r²SCAN on r²SCAN+rVV10 geometries gives a substrate-free ultrathin film of anatase-type TiO2 (parent space group I41/amd, (101) orientation, 6 cation layers) (2×1 cell, bare, doped with 1 Ge for Ti per 39 Å² cell, dopants in the second cation layer) (remark: the same calculation in r2SCAN+rVV10 missed its lab check) a Ge segregation energy relative to the film center, negative when favorable of -0.031 eV per Ge.
rev-vdW-DF2 predicts that a 6-atom Co cluster on the bare m-WO3(001) surface (lowest form found, unreacted with the surface) (remark: the same calculation in r2SCAN+rVV10 missed its lab check; may include a change of the surface itself; an atom lies within the surface; includes the cost of raising sunken adatoms to the surface) has an energy per atom to break the cluster up completely into isolated adatoms on the surface of 0.05 eV and an E_detach (one atom to an isolated adatom) of -0.30 eV.
RPBE//rev-vdW-DF2 predicts that the reaction CH3CH2OH* → CH2CH2OH* + H* on Mo(110) precovered with 1.1 PhMe per nm² (1.75 nm² cell) has an activation barrier relative to the adsorbed reactant of 0.98 eV and a reverse activation energy relative to the separately adsorbed products of 1.14 eV.
r²SCAN molecular dynamics predicts that the recoil ejection of HfCl from the surface of reconstructed bare m-HfO2 (001), with O swapped for 2 Cl at 2.8 nm⁻² (kick along the outward normal to the group HfCl as a whole, which has 3 Hf-O and 1 Hf-Cl bonds to the surface and whose Hf lies 2.27 Å below the highest atom, 1.06 nm² cell at 0 K, one trajectory after a recoil of 12.06 eV) (remark: may be off, as the trajectory didn't conserve energy well) has an increase in potential energy at t = 238 fs of 8.50 eV.